Computed values

r2SCAN+rVV10 gives the neutral H_i defect in SrFeCr2O8 in P-3m1 (36-atom host supercell, chemical potentials taken from the elemental phases) (remark: doubtful: it includes the strain energy of another functional's geometry) a defect formation energy of -0.25 eV.
EAM (force field) gives TiTa2W8 in C2/m (remark: without LO-TO splitting) a top optical phonon of 283 cm-1.
r2SCAN gives a neutral Ga vacancy in In2GaP2As in Cm (36-atom cell) a mean outward shift of the defect site's first shell of neighbours of -0.130 Å and a largest shift of a host atom of 0.360 Å.
HSE06 predicts that Zn2GePbAs4 in Fmm2 has a calculated band gap of 0.00 eV.
LDA predicts that VMo2CrN4(11-20) surface in P-6m2 (film 4.1 angstroms in thickness) (remark: doubtful) has a density of states within about 0.2 eV of the Fermi level of 0.629 states/eV per atom.
r2SCAN gives the neutral La_Al defect in La2RhAl4Ge2 in C2/m (36-atom host supercell, chemical potentials taken from the elemental phases) a defect formation energy of 1.66 eV.
PBEsol gives CaLa2Ag6 in P6/mmm (remark: without LO-TO splitting) a top optical phonon of 168 cm-1.
HSE06 gives MgCu2GeTe4 in I-42m a calculated gap between filled and empty levels of 0.976 eV.
r2SCAN+D3(BJ) gives the neutral Sn_Pt defect (site 1 of 2) in TiSnPt2Se8 in P3m1 (36-atom host supercell, chemical potentials taken from the elemental phases) a defect formation energy of -0.06 eV.
optB88-vdW gives PdCrO4(110) surface in I41md (film 8.9 angstroms in thickness) (remark: doubtful: it includes the strain energy of another functional's geometry) a surface energy of 0.63 J/m2.
rVV10 gives Bi4CN35 in P1 a largest spin moment on one atom of 0.219 μB.
HSE12s gives In5N3As2(11-20) surface in R-3m (film 5.2 angstroms in thickness) (remark: doubtful: this k-mesh is coarse for a metal) an electron affinity of 3.83 eV.
r2SCAN+SOC gives the (010) surface of Cu2SnS3 in Imm2 (5.7 Å film) a surface energy of 0.37 J/m2.
HSE06 gives Mg2CdZnTe4(11-20) surface in R3m (film 4.5 angstroms in thickness) a calculated band gap of 3.29 eV.
HSE06 gives the (010) surface of CsKC2 in Pnma (14.6 Å film) a calculated band gap of 3.40 eV.
vdW-DF2 predicts that the neutral Va_P defect (site 4 of 4) in InAl2P3 in R3 (48-atom host supercell, chemical potentials taken from the elemental phases) (remark: doubtful: it includes the strain energy of another functional's geometry) has a defect formation energy of 3.35 eV.